First-principles data

| compound | symmetry | method | result |
|---|---|---|---|
| TiGeTe4 | #18 | HSE06 | DOS within ~0.4 eV of E_F 0.359 states/eV per atom |
| Zr6AuSn | Pm-3 | r2SCAN | cell length a 5.564 Å; crystallographic density D_x 8.322 g/cm3; average nearest-neighbor distance 2.819 Å |